* URuGa5 (P4/mmm): r2SCAN meta-GGA DOS near EF (about ±0.4 eV) 0.638 states/eV per atom, highest spin moment of any atom 2.212 Bohr magnetons
* HfTi2Si3 (P-1): DFT (PBEsol) DOS near EF (about ±0.4 eV) 0.418 states/eV per atom, energy per atom referenced to the C2 atomic arrangement -2.203 meV atom⁻¹